Within B3LYP, ordered Sn₀.₅Ge₀.₅TiO₄ [P3] (remark: doubtful: it includes the strain energy of another functional's geometry) is found to have an energy of mixing from GeTiO4 and SnTiO4 in the P312 structure of 1.327 meV/atom.